r2SCAN gives SiSn (P3m1) an a-axis length of 4.224 Å, a length of lattice vector c of 21.07 Å, a theoretical density of 4.492 g/cc, a mean nearest-neighbour (NN) spacing of 2.532 Å and a closest interatomic contact involving tin of 2.589 Å.